Simulation summary

When the reaction Ru(tmm)(CO)3* → Ru(tmm)(CO)2* + CO* on Ru(10-15) precovered with 8.9 O per nm² (1.69 nm² cell, tmm: trimethylenemethane) is calculated with rev-vdW-DF2 (remark: this method missed its lab check on clean surfaces' barriers; the layer rearranges into a higher form than its reference, and a lower one may exist; an adsorbed state may be short-lived; the layer has a lower arrangement that the search missed; the barrier may be far too high, as the path may not begin at the reactant's lowest pose; the search may have missed a lower arrangement of the layer), the activation barrier from the adsorbed reactant is 0.50 eV.